Simulation summary

1. aluminum arsenide (space group F-43m), tensile loading in the [210] direction, uniaxial stress state: r2SCAN Young's modulus (at small strain) 102 GPa
2. hafnium (space group P6₃/mmc), tensile loading in the [2-1-10] direction, uniaxial stress state: r2SCAN Young's modulus (at small strain) 160 GPa
3. SnS2 (space group P-3m1), 1T polytype, in tension along [2-1-10], other stresses relaxed: r2SCAN+rVV10 Young's modulus (at small strain) 123 GPa